DFT results

compound	space group	case	theory	remark	total magnetization of the cell [μB]	maximum local spin moment [μB]
AgTaO$_3$	R$\bar{3}$c, rhombohedral	zirconium at the tantalum position, 1 in 8	PBEsol	doubtful	0.461	0.027